Computed values

When hexagonal LuBr<sub>3</sub> (lutetium(III) bromide) [P6<sub>3</sub>/m] is calculated with HSEsol, the theoretical smallest direct gap is 4.397 eV.
When orthorhombic Cd<sub>3</sub>PbSe<sub>2</sub>Te<sub>2</sub> [Fmm2] is calculated with SCAN, the theoretical smallest direct gap is 1.645 eV.
We ran r2SCAN0 on Ge6SnTe8 [R-3] (+0.75% shear strain between [11-20] and [0001]) and found that its theoretical smallest direct gap is 1.151 eV.
When rhombohedral Al<sub>7</sub>As<sub>3</sub>Sb<sub>4</sub> [R3] (on the lattice of Ga7As3Sb4) is calculated with HSEsol, the theoretical smallest direct gap is 2.276 eV.
We ran HSE06 on rhombohedral CdAl<sub>4</sub>Sb<sub>4</sub>Te [R3m] and found that its theoretical smallest direct gap is 1.859 eV.
When cubic CsTlNaYCl<sub>6</sub> [F-43m] is calculated with GW (G0W0 from PBE), the theoretical smallest direct gap is 6.618 eV.
When scheelite lutetium orthoniobate (+1.6% biaxial strain in the (001) plane) is calculated with r2SCAN, the theoretical smallest direct gap is 4.256 eV.
We ran SCAN+rVV10 on rhombohedral Cu<sub>3</sub>TaS<sub>3</sub>Te [R3m] (-1% uniaxial strain along [1-100]) and found that its theoretical smallest direct gap is 2.281 eV.
We ran r2SCAN on Al6Si5 [R-3c] and found that its theoretical smallest direct gap is 1.093 eV.
We ran HSE06 on Cs2NaCoC6N6 [Fm-3m] (+2.4% biaxial strain in the (001) plane) and found that its theoretical smallest direct gap is 6.784 eV, its energy relative to the unstrained cell is 3.451 meV/atom and its mean in-plane stress, positive in tension is 1.058 GPa.
We ran SG4 on PbH4O2Br2 [C2/m] and found that its theoretical smallest direct gap is 3.768 eV.
When trigonal Cs<sub>2</sub>La<sub>2</sub>SSe<sub>3</sub> [P3m1] is calculated with HSE06, the theoretical smallest direct gap is 3.365 eV and the hole mass (harmonic mean over directions) is 0.820 m_e.
We ran GW (G0W0 from r2SCAN) on orthorhombic Mo<sub>2</sub>VReTe<sub>8</sub> [Imm2] (+1% biaxial strain in the (010) plane) and found that its theoretical smallest direct gap is 1.024 eV.
We ran HSE06+D3 on orthorhombic C<sub>4</sub>H<sub>6</sub>N<sub>2</sub>S<sub>2</sub>Pb [Pmmn] and found that its theoretical smallest direct gap is 4.255 eV.
We ran TPSS on rhombohedral ordered Sc<sub>0.5</sub>Ga<sub>0.5</sub>N [R-3m] and found that its theoretical smallest direct gap is 2.748 eV.
When trigonal Ge<sub>6</sub>SSe<sub>4</sub>Te [P3m1] is calculated with LDA, the theoretical smallest direct gap is 0.607 eV.
When C16H4F6P2Se2 [P-1] is calculated with rVV10, the theoretical smallest direct gap is 1.439 eV.
When triclinic C<sub>11</sub>H<sub>20</sub>N<sub>2</sub>O<sub>3</sub> [P1] is calculated with MS1, the theoretical smallest direct gap is 5.348 eV.
When MgCd3Se3Te [Amm2] (on the lattice of MgZn3Se3Te) is calculated with HSEsol (remark: doubtful: a control may not isolate what it is meant to, or may not be quite as described), the theoretical smallest direct gap is 1.591 eV and the hole mass (harmonic mean over directions) is 0.325 m_e.
We ran LDA on rhombohedral BSe (boron monoselenide) [R-3m] and found that its theoretical smallest direct gap is 3.206 eV.
We ran PBEsol on orthorhombic Ge<sub>3</sub>O<sub>4</sub> [Pbam] and found that its theoretical smallest direct gap is 1.561 eV.
When monoclinic BaCuN [C2/c] is calculated with HSE12s, the theoretical smallest direct gap is 0.684 eV.
When LiAs3O8 [C2/m] (+3% biaxial strain in the (001) plane) is calculated with vdW-DF-C09, the theoretical smallest direct gap is 0.972 eV.
We ran GW (G0W0 from r2SCAN) on orthorhombic Cs<sub>2</sub>PbTe<sub>2</sub> [Ibam] (+2.4% biaxial strain in the (001) plane) and found that its theoretical smallest direct gap is 2.608 eV.